First-principles data

When RhPbCl6 in R-3m is calculated with SevenNet-l3i5 (machine-learned potential) (remark: doubtful: it relaxed to a cell whose proportions differ from the given one's by over 8%), the volume is 31.0 Å³ per atom.

When Cu2SiS2Te in Imm2 is calculated with GGA-PBEsol, the volume is 19.6 Å³ per atom.